At the DFT-r2SCAN level, an ordered alloy with Pb substituting for 1 of 16 Si atoms in Si in Fd3̄m, cubic (neutral Si15Pb cell of symmetry F-43m, in tension along [111], other stresses relaxed) shows a true stress in tension at 15% strain of 17.7 GPa, a true stress in tension at 16.5% strain of 17.9 GPa, a true stress in tension at 17.5% strain of 17.8 GPa, a true stress in tension at 18.8% strain of 17.3 GPa and a true stress in tension at 20% strain of 16.8 GPa. According to r2SCAN+rVV10, the reaction SiH2* → SiH* + H* (decomposition of an adsorbed fragment; the group's H moves to a surface Si atom that is two bonds from its site) bridging the two atoms of one dimer (Si and Ge) on clean Si(001)-(2×1) apart from the reaction site (2.36 nm² cell) has a ZPVE correction to the activation barrier of -0.10 eV.